DFT results

- amorphous TiSi$_{2}$O$_{6}$ with one added Co atom, total charge +2, E$_{F}$ halfway between the band edges, sample mean over cells with the metal at each cell's lowest-energy site: DD-PBE0 on r2SCAN geometries (remark: not checked against measurements; a learned potential made the glass; the glass settled further in some cells) dissolution energy with respect to a free Co atom -4.66 eV
- amorphous HfAl$_{2}$O$_{5}$ with one added Co atom, total charge +3, E$_{F}$ halfway between the band edges, sample mean over cells with the metal at each cell's lowest-energy site: HSE06 on r2SCAN geometries (remark: not checked against measurements; a learned potential made the glass) dissolution energy with respect to a free Co atom -2.31 eV
- Nb4N3 in I4/mmm, Pd on N's site, the lowest of the inequivalent sites: RPBE on r2SCAN geometries (remark: not checked against measurements) Pd impurity formation energy, referenced to bulk Pd and N$_{2}$ 6.01 eV
- IrSi (iridium silicide) in Pnma, No. 62, point defect Ta$_{Ir}$: r²SCAN (remark: not checked against measurements) Ta impurity formation energy, referenced to bulk Ta and bulk Ir 0.83 eV
- amorphous Ta$_{3}$N$_{5}$ with one added W atom, total charge +2, E$_{F}$ halfway between the band edges, sample mean over cells with the metal at each cell's lowest-energy site: PBEsol on r2SCAN geometries (remark: not checked against measurements; a learned potential made the glass; charge or spin leaves the guest in some cells; the glass settled further in some cells; this method may prefer other sites) E$_{sol}$ (ref. bulk W) -2.90 eV, dissolution energy with respect to a free W atom -12.05 eV
- amorphous ZrO$_{2}$ with one added Ga atom, total charge +3, E$_{F}$ halfway between the band edges, sample mean over cells with the metal at each cell's lowest-energy site: PBEsol on r2SCAN geometries (remark: not checked against measurements; a learned potential made the glass) E$_{sol}$ (ref. bulk Ga) -1.51 eV, dissolution energy with respect to a free Ga atom -4.57 eV
- MoSi$_{2}$ (molybdenum silicide) in I4/mmm, No. 139, point defect Pd$_{Si}$: RPBE on r2SCAN geometries (remark: not checked against measurements; may not be converged with the cell's size) Pd impurity formation energy, referenced to bulk Pd and bulk Si 2.01 eV
- Ti2N in P42/mnm, Fe on N's site, rich limits set by the pure elements or spontaneous vacancies, ignoring other compounds: RPBE on r2SCAN geometries (remark: not checked against measurements) defect formation energy of dissolved Fe, Ti-rich chemical potentials, bulk Fe reference 1.99 eV, defect formation energy of dissolved Fe, N-rich chemical potentials, bulk Fe reference 5.54 eV
- Nb-Al compound NbAl$_{3}$ in I4/mmm, No. 139, point defect Co$_{Nb}$, element-rich limits at μ$_{i}$ = μ$_{i}$(pure element) or where a vacancy formation energy reaches zero, other compounds neglected: r²SCAN (remark: not checked against measurements) defect formation energy of dissolved Co, Nb-rich chemical potentials, bulk Co reference 1.97 eV, defect formation energy of dissolved Co, Al-rich chemical potentials, bulk Co reference 0.04 eV
- Os in P63/mmc, Ir on Os's site: r²SCAN (remark: not checked against measurements) dissolution energy of Ir, referenced to bulk Ir -0.03 eV
- Pd$_{2}$Si (palladium silicide) in P$\bar{6}$2m, No. 189, point defect Os$_{i}$: optB86b-vdW on r2SCAN geometries (remark: not checked against measurements; it pushes an atom of Pd off its site) dissolution energy of Os, referenced to bulk Os 1.85 eV
- amorphous TiB$_{2}$ with one added Ge atom, initially placed in the largest voids and relaxed, averaged over sites: r²SCAN (remark: not checked against measurements; a learned potential made the glass; the glass settled further at some sites; an estimate, as the glass settled further at some sites) E$_{sol}$ (ref. bulk Ge) 1.10 eV
- Au-Al compound AuAl$_{2}$ in Fm$\bar{3}$m, No. 225, boron trapped by the gold vacancy, B coordinated by 8 Al, vacancy formation energy included, referenced to α-rhombohedral B and elemental Au: RPBE on rescaled r2SCAN geometries (remark: not checked against measurements) heat of solution without zero-point correction 2.08 eV
- amorphous Ti$_{42}$Si$_{8}$N$_{50}$ with one added Ge atom, initially placed in the largest voids and relaxed, averaged over sites: r²SCAN (remark: not checked against measurements; a learned potential made the glass; an estimate, as the glass settled further at some sites; the glass settled further at some sites) E$_{sol}$ (ref. bulk Ge) 0.80 eV
- interstitial Fe atom in amorphous hydrogenated silicon carbonitride, a-SiCN:H, containing 39 at.% H, total charge +3, E$_{F}$ halfway between the band edges, sample mean over cells with the metal at each cell's lowest-energy site: PBEsol on r2SCAN geometries (remark: not checked against measurements; the glass is a bond-switching model; charge or spin leaves the guest in some cells; an electronic state is unsure; the glass settled further in some cells) E$_{sol}$ (ref. bulk Fe) 7.27 eV, dissolution energy with respect to a free Fe atom 1.61 eV
- Zr in P6$_{3}$/mmc, No. 194, F bound to a monovacancy, relative to the vacancy-free host, F adjacent to 5 Zr, HF as F source and H$_{2}$ as by-product: PBEsol on rescaled r2SCAN geometries (remark: not checked against measurements) heat of solution without zero-point correction 0.66 eV, ZPE-corrected solution energy (ZPE from r2SCAN) 0.60 eV